Relaxed structures from a DFT study of interstitial Be at the B core of the 90° Shockley partial in BAs (F-43m)

They can include metastable forms and reference structures, such as a clean host or a free molecule. Learned potentials proposed many of the starting structures, and made any amorphous part.

The defect in the dipole's cell (As288B288Be, charge +2), relaxed in r2SCAN:
577
Lattice="16.5858 -16.6472 0.0114 18.557 16.6472 -0.0169 0 0 13.5337" pbc="T T T"
As 17.317 -14.204 0.03
B 19.231 -13.493 0.032
As 13.282 -11.442 0.021
As 19.143 -11.421 0.022
B 15.234 -10.74 0.022
B 21.061 -10.701 0.018
As 9.285 -8.669 0.021
As 15.203 -8.658 0.014
As 21.035 -8.647 0.011
B 11.259 -7.958 0.007
B 17.161 -7.969 0.013
As 17.186 -5.891 0.008
As 22.988 -5.916 0.003
B 24.934 -5.265 0.019
B 7.255 -5.162 0.019
B 13.279 -5.183 0.003
B 19.148 -5.204 0.007
As 24.968 -3.213 0.028
As 30.64 -3.231 -0.003
As 7.135 -3.06 0.025
As 19.235 -3.129 0.003
B 3.209 -2.428 0.032
B 15.377 -2.424 0
As 15.598 -0.348 0.003
B 17.575 0.347 -0.003
B 0.98 0.355 0.04
As 17.8 2.421 0.001
As 29.992 2.376 0.02
As 6.46 2.509 0.007
B 25.825 3.016 0.036
B 19.787 3.116 0.002
B 31.932 3.126 0.015
As 25.85 5.138 0.018
As 14.072 5.209 -0.001
As 19.893 5.193 0.004
B 16.019 5.889 0
B 21.874 5.873 0.009
B 27.84 5.851 0.008
As 10.249 7.967 -0.007
As 16.051 7.954 0.003
As 21.907 7.962 0.008
B 12.19 8.625 0.012
B 17.994 8.652 0.002
B 23.875 8.653 0.015
As 12.182 10.667 0.03
As 17.974 10.727 0.003
As 23.86 10.754 0.009
B 14.104 11.365 -0.004
B 19.914 11.43 0.005
As 19.83 13.51 0.007
B 15.938 14.174 -0.004
B 26.908 -2.587 0.108
As 2.982 -0.334 0.073
B 6.758 0.434 0.06
B 10.229 0.262 0.295
As 27.215 -0.591 0.413
As 29.489 -0.561 1.546
B 9.544 0.695 1.638
As 14.4 -14.215 1.715
B 16.327 -13.502 1.719
As 16.23 -11.429 1.712
As 22.029 -11.391 1.702
B 12.254 -10.783 1.711
B 18.166 -10.732 1.711
As 12.238 -8.67 1.703
As 18.135 -8.659 1.704
As 23.927 -8.646 1.681
B 8.295 -7.956 1.715
B 14.214 -7.973 1.707
B 20.076 -7.963 1.703
B 25.874 -8.012 1.695
As 25.875 -5.98 1.703
As 14.24 -5.879 1.703
As 20.098 -5.898 1.698
As 8.301 -5.825 1.705
B 16.221 -5.199 1.702
B 22.047 -5.22 1.696
B 10.307 -5.129 1.684
As 22.119 -3.152 1.694
As 4.224 -3.097 1.736
As 16.312 -3.118 1.701
As 10.381 -3.018 1.665
B 29.701 -2.588 1.697
B 24.069 -2.495 1.712
B 6.178 -2.37 1.742
B 12.425 -2.387 1.699
B 18.298 -2.43 1.694
As 18.497 -0.355 1.682
As 24.244 -0.409 1.679
As 12.714 -0.313 1.71
B 20.495 0.341 1.662
B 33.226 0.345 1.688
B 14.687 0.35 1.707
As 14.895 2.428 1.691
As 20.75 2.411 1.685
As 3.627 2.458 1.718
As 9.218 2.657 1.662
B 28.868 2.983 1.706
B 16.86 3.117 1.692
B 22.784 3.076 1.69
B 5.505 3.198 1.705
B 11.161 3.241 1.679
As 28.826 5.123 1.698
As 16.964 5.191 1.693
As 22.861 5.169 1.696
As 11.196 5.275 1.684
B 24.861 5.836 1.719
B 13.136 5.91 1.692
B 18.927 5.886 1.694
B 7.354 5.968 1.657
As 13.153 7.956 1.702
As 18.965 7.964 1.696
As 24.881 7.96 1.706
B 15.087 8.642 1.695
B 20.925 8.659 1.698
As 15.07 10.702 1.697
As 20.909 10.746 1.699
B 16.992 11.411 1.694
B 22.864 11.457 1.703
As 16.914 13.482 1.69
B 18.825 14.196 1.696
As 18.61 16.29 1.703
B 27.805 -5.328 1.752
As 27.8 -3.298 1.797
B 3.972 0.381 1.774
As 26.739 2.315 1.776
As 6.056 -0.258 1.869
B 26.197 0.282 1.939
B 9.405 -2.349 3.345
As 32.273 -0.386 3.346
As 9.762 -0.285 3.326
B 23.311 0.303 3.341
B 30.232 0.308 3.317
B 8.294 3.351 3.346
As 17.321 -14.204 3.41
B 19.232 -13.492 3.416
As 13.278 -11.45 3.4
As 19.143 -11.424 3.403
B 15.232 -10.747 3.401
B 21.062 -10.719 3.4
As 9.282 -8.68 3.403
As 15.204 -8.664 3.395
As 21.034 -8.662 3.392
B 11.257 -7.964 3.398
B 17.161 -7.973 3.395
B 22.966 -7.981 3.381
As 11.271 -5.851 3.384
As 17.187 -5.896 3.389
As 22.974 -5.941 3.385
B 24.917 -5.322 3.389
B 13.266 -5.172 3.399
B 19.147 -5.205 3.389
B 7.308 -5.117 3.408
As 24.934 -3.301 3.394
As 30.639 -3.214 3.408
As 13.349 -3.075 3.408
As 19.235 -3.132 3.383
As 7.288 -2.984 3.405
B 3.185 -2.434 3.413
B 15.366 -2.418 3.403
B 21.196 -2.447 3.382
As 21.361 -0.37 3.365
As 2.969 -0.339 3.42
As 15.563 -0.342 3.419
B 17.573 0.349 3.394
B 0.991 0.356 3.395
B 11.772 0.393 3.398
As 17.801 2.422 3.382
As 23.719 2.364 3.411
As 29.961 2.383 3.379
As 12.018 2.47 3.375
As 6.44 2.567 3.428
B 13.972 3.129 3.382
B 19.793 3.113 3.379
B 31.92 3.115 3.381
As 25.844 5.129 3.435
As 14.061 5.197 3.385
As 19.896 5.193 3.383
As 8.303 5.349 3.358
B 27.838 5.839 3.399
B 16.011 5.881 3.384
B 21.88 5.877 3.386
B 10.246 5.956 3.377
As 16.046 7.948 3.385
As 10.253 7.986 3.384
As 21.915 7.971 3.387
B 12.195 8.629 3.398
B 17.989 8.649 3.387
B 23.891 8.672 3.394
As 12.189 10.664 3.419
As 17.97 10.723 3.386
As 23.886 10.784 3.39
B 14.102 11.376 3.395
B 19.907 11.424 3.388
As 19.818 13.502 3.389
B 15.935 14.176 3.379
B 26.83 -2.599 3.505
B 25.814 3.008 3.477
As 26.518 -0.595 3.81
B 6.917 0.576 3.755
B 8.523 0.576 4.596
As 24.233 -0.567 4.924
B 33.215 0.344 5.048
As 9.171 2.545 4.981
As 14.384 -14.219 5.092
B 16.317 -13.51 5.099
As 16.225 -11.435 5.094
As 22.022 -11.379 5.104
B 12.28 -10.756 5.094
B 18.161 -10.737 5.094
As 12.256 -8.663 5.085
As 18.131 -8.666 5.086
As 23.926 -8.634 5.08
B 8.29 -7.97 5.097
B 14.224 -7.969 5.087
B 20.07 -7.972 5.083
B 25.872 -7.993 5.088
As 25.875 -5.96 5.094
As 14.25 -5.882 5.081
As 20.091 -5.911 5.079
As 8.291 -5.848 5.095
B 27.81 -5.311 5.122
B 16.229 -5.2 5.082
B 22.034 -5.243 5.076
B 10.28 -5.143 5.081
As 22.091 -3.193 5.072
As 4.215 -3.121 5.095
As 16.328 -3.122 5.079
As 10.297 -3.025 5.077
B 24.029 -2.581 5.071
B 29.661 -2.511 5.087
B 6.156 -2.373 5.097
B 12.353 -2.361 5.11
B 18.31 -2.429 5.077
As 18.506 -0.353 5.077
As 29.479 -0.415 5.056
B 20.483 0.346 5.063
B 3.826 0.372 5.135
B 14.592 0.365 5.121
As 14.889 2.434 5.08
As 20.736 2.417 5.076
As 3.615 2.463 5.104
B 16.862 3.116 5.073
B 22.753 3.097 5.081
B 28.95 3.085 5.098
B 5.496 3.22 5.115
B 11.119 3.177 5.064
As 11.173 5.234 5.064
As 16.965 5.192 5.075
As 22.85 5.181 5.083
As 28.877 5.174 5.086
B 13.119 5.893 5.078
B 18.929 5.883 5.076
B 24.847 5.857 5.103
B 7.35 5.982 5.062
As 13.147 7.944 5.085
As 18.965 7.961 5.077
As 24.873 7.965 5.09
B 15.085 8.631 5.077
B 20.924 8.653 5.08
As 15.073 10.688 5.078
As 20.904 10.737 5.079
B 16.991 11.412 5.077
B 22.856 11.441 5.082
As 16.917 13.486 5.074
B 18.829 14.197 5.078
As 18.622 16.291 5.063
As 27.799 -3.278 5.159
As 5.774 -0.287 5.199
As 12.514 -0.268 5.206
As 26.985 2.347 5.166
B 27.53 0.304 5.327
As 8.623 -0.262 6.509
B 9.137 -2.336 6.688
As 21.445 -0.379 6.718
B 23.494 0.305 6.695
B 30.411 0.302 6.718
As 23.758 2.373 6.742
B 8.328 3.27 6.698
As 8.31 5.297 6.737
As 17.311 -14.205 6.796
B 19.22 -13.494 6.799
As 13.283 -11.447 6.787
As 19.14 -11.42 6.788
B 15.235 -10.745 6.787
B 21.054 -10.695 6.784
As 9.283 -8.679 6.789
As 15.207 -8.664 6.778
As 21.034 -8.642 6.777
B 11.26 -7.973 6.774
B 17.163 -7.972 6.778
B 22.97 -7.954 6.769
As 11.28 -5.866 6.757
As 17.191 -5.896 6.772
As 22.987 -5.909 6.773
B 24.935 -5.264 6.785
B 7.258 -5.173 6.787
B 13.274 -5.185 6.77
B 19.152 -5.206 6.771
As 24.969 -3.211 6.795
As 30.64 -3.229 6.763
As 7.185 -3.08 6.786
As 13.363 -3.095 6.761
As 19.245 -3.131 6.766
B 21.211 -2.45 6.762
B 3.207 -2.431 6.8
B 15.376 -2.422 6.764
As 32.352 -0.378 6.751
As 2.961 -0.339 6.838
As 15.592 -0.345 6.766
B 17.574 0.349 6.756
B 0.968 0.353 6.803
As 17.801 2.422 6.765
As 29.992 2.374 6.786
As 6.469 2.497 6.794
As 12.066 2.55 6.781
B 25.825 3.015 6.803
B 19.788 3.116 6.766
B 31.932 3.123 6.781
B 14.004 3.171 6.766
As 25.849 5.134 6.785
As 14.079 5.223 6.77
As 19.893 5.193 6.77
B 27.839 5.845 6.775
B 10.244 5.944 6.755
B 16.022 5.898 6.768
B 21.875 5.874 6.775
As 10.25 7.976 6.761
As 16.054 7.959 6.77
As 21.907 7.961 6.775
B 12.19 8.631 6.78
B 17.995 8.655 6.769
B 23.876 8.654 6.782
As 12.183 10.671 6.797
As 17.975 10.728 6.77
As 23.858 10.752 6.777
B 14.104 11.368 6.762
B 19.912 11.429 6.772
As 19.829 13.507 6.774
B 15.937 14.175 6.762
B 26.909 -2.586 6.875
B 6.693 0.396 6.89
B 11.606 0.566 7.025
As 27.216 -0.59 7.18
B 9.962 0.563 7.77
As 10.318 -3.011 8.345
As 29.49 -0.56 8.313
As 9.321 2.549 8.314
B 10.289 -5.134 8.421
B 12.409 -2.364 8.431
As 18.514 -0.356 8.435
As 24.244 -0.409 8.446
B 20.504 0.341 8.421
As 20.753 2.412 8.45
B 11.179 3.3 8.446
B 7.349 5.976 8.422
As 14.398 -14.216 8.483
B 16.323 -13.503 8.486
As 16.229 -11.43 8.479
As 22.022 -11.382 8.463
B 12.256 -10.79 8.476
B 18.163 -10.731 8.478
As 12.242 -8.681 8.466
As 18.135 -8.659 8.47
As 23.926 -8.641 8.451
B 8.293 -7.963 8.482
B 14.217 -7.981 8.469
B 20.075 -7.96 8.47
B 25.872 -8.007 8.463
As 25.874 -5.977 8.472
As 14.247 -5.889 8.46
As 20.099 -5.896 8.465
As 8.295 -5.836 8.472
B 27.805 -5.326 8.52
B 16.227 -5.204 8.462
B 22.047 -5.217 8.465
As 22.12 -3.15 8.462
As 4.233 -3.105 8.496
As 16.329 -3.124 8.452
B 29.701 -2.587 8.464
B 24.071 -2.494 8.479
B 6.19 -2.366 8.515
B 18.31 -2.431 8.452
As 12.748 -0.286 8.482
B 33.222 0.345 8.456
B 3.92 0.376 8.543
B 14.717 0.36 8.466
As 26.739 2.314 8.544
As 14.911 2.437 8.455
As 3.616 2.46 8.481
B 28.868 2.981 8.474
B 16.871 3.122 8.458
B 22.785 3.076 8.456
B 5.488 3.213 8.458
As 28.827 5.12 8.466
As 16.97 5.195 8.459
As 22.862 5.168 8.463
As 11.204 5.306 8.457
B 24.861 5.835 8.485
B 13.143 5.928 8.461
B 18.931 5.888 8.461
As 13.159 7.967 8.469
As 18.967 7.965 8.462
As 24.88 7.957 8.474
B 15.091 8.65 8.462
B 20.925 8.66 8.465
As 15.072 10.706 8.463
As 20.908 10.745 8.466
B 16.993 11.414 8.461
B 22.862 11.454 8.47
As 16.912 13.483 8.456
B 18.821 14.197 8.462
As 18.604 16.289 8.47
As 27.8 -3.297 8.565
As 5.96 -0.268 8.642
B 26.198 0.282 8.707
As 9.883 -0.235 9.76
B 9.444 -2.312 10.044
B 8.326 3.29 10.021
B 22.965 -7.981 10.149
As 11.277 -5.85 10.129
B 13.276 -5.181 10.146
As 13.373 -3.091 10.129
As 19.236 -3.131 10.149
B 15.387 -2.421 10.14
B 21.196 -2.446 10.149
As 21.361 -0.369 10.131
As 32.272 -0.386 10.115
B 17.608 0.348 10.145
B 23.311 0.304 10.108
B 30.232 0.308 10.086
As 17.812 2.423 10.146
As 29.961 2.383 10.147
As 12.041 2.479 10.121
B 13.987 3.137 10.146
B 19.799 3.115 10.146
B 31.92 3.115 10.15
As 14.069 5.204 10.148
As 19.9 5.195 10.15
As 8.318 5.313 10.089
B 10.246 5.961 10.141
B 15.935 14.176 10.147
As 17.316 -14.203 10.178
B 19.225 -13.487 10.18
As 13.277 -11.45 10.168
As 19.139 -11.421 10.169
B 15.232 -10.747 10.168
B 21.059 -10.714 10.163
As 9.283 -8.678 10.17
As 15.204 -8.664 10.162
As 21.032 -8.659 10.159
B 11.258 -7.964 10.15
B 17.161 -7.973 10.161
As 17.188 -5.896 10.155
As 22.973 -5.94 10.154
B 24.916 -5.322 10.158
B 19.147 -5.204 10.155
B 7.314 -5.103 10.173
As 24.933 -3.301 10.163
As 30.638 -3.214 10.176
As 7.306 -2.962 10.176
B 3.181 -2.434 10.174
As 2.943 -0.339 10.191
As 15.627 -0.345 10.153
B 0.976 0.357 10.167
B 11.829 0.394 10.159
As 23.719 2.365 10.178
As 6.435 2.58 10.153
B 25.814 3.009 10.245
As 25.844 5.13 10.203
B 27.839 5.84 10.166
B 16.017 5.885 10.15
B 21.883 5.879 10.153
As 10.25 7.99 10.153
As 16.049 7.951 10.152
As 21.918 7.973 10.154
B 12.194 8.629 10.166
B 17.991 8.65 10.154
B 23.893 8.676 10.161
As 12.188 10.664 10.187
As 17.971 10.723 10.153
As 23.89 10.79 10.158
B 14.102 11.376 10.163
B 19.907 11.424 10.155
As 19.815 13.501 10.151
B 26.829 -2.599 10.273
B 6.851 0.577 10.391
As 26.518 -0.594 10.579
B 8.502 0.567 10.998
As 10.398 -3.01 11.745
As 24.23 -0.567 11.693
As 9.176 2.528 11.688
As 12.254 -8.653 11.849
As 23.931 -8.651 11.838
As 14.249 -5.879 11.843
As 20.088 -5.91 11.848
B 16.228 -5.199 11.846
B 22.032 -5.243 11.844
B 10.31 -5.13 11.817
As 22.087 -3.192 11.842
As 16.325 -3.122 11.84
B 24.027 -2.581 11.839
B 12.429 -2.388 11.818
B 18.307 -2.428 11.843
As 18.51 -0.353 11.846
As 29.478 -0.415 11.824
As 12.694 -0.309 11.849
B 20.485 0.347 11.833
B 33.214 0.344 11.82
B 14.685 0.351 11.84
As 14.904 2.429 11.837
As 20.738 2.419 11.845
B 16.869 3.118 11.839
B 22.754 3.098 11.849
B 11.12 3.162 11.802
As 11.173 5.229 11.823
As 16.969 5.192 11.841
B 13.121 5.888 11.841
B 18.932 5.884 11.843
B 7.361 5.953 11.806
As 18.967 7.962 11.844
B 15.085 8.629 11.844
B 20.925 8.654 11.847
As 15.072 10.686 11.845
As 20.905 10.739 11.845
B 16.991 11.411 11.844
B 22.858 11.445 11.847
As 16.917 13.486 11.841
B 18.83 14.198 11.845
As 18.619 16.291 11.836
As 14.384 -14.218 11.862
B 16.318 -13.508 11.868
As 16.225 -11.433 11.863
As 22.022 -11.378 11.862
B 12.279 -10.75 11.86
B 18.162 -10.736 11.862
As 18.13 -8.664 11.855
B 8.295 -7.955 11.863
B 14.224 -7.966 11.852
B 20.07 -7.972 11.852
B 25.872 -7.996 11.855
As 25.874 -5.962 11.863
As 8.305 -5.823 11.859
B 27.809 -5.313 11.89
As 27.798 -3.28 11.927
As 4.205 -3.116 11.853
B 29.66 -2.512 11.855
B 6.136 -2.365 11.862
As 5.77 -0.266 11.927
B 3.823 0.381 11.894
As 26.985 2.348 11.933
As 3.615 2.469 11.86
B 28.951 3.086 11.866
B 5.501 3.226 11.858
As 22.852 5.184 11.851
As 28.876 5.177 11.854
B 24.849 5.861 11.87
As 13.146 7.942 11.851
As 24.877 7.972 11.857
B 27.53 0.304 12.095
As 8.584 -0.277 12.88
Be 9.22 -2.352 13.444
B 8.326 3.243 13.445
B 22.973 -7.965 13.531
As 11.282 -5.844 13.523
As 13.369 -3.097 13.529
B 21.205 -2.45 13.531
As 21.44 -0.378 13.49
As 32.35 -0.379 13.52
B 23.49 0.305 13.465
B 30.41 0.302 13.486
B 11.834 0.447 13.53
As 23.758 2.375 13.51
As 12.046 2.504 13.518
B 13.99 3.15 13.527
As 8.313 5.283 13.493
B 10.246 5.929 13.516
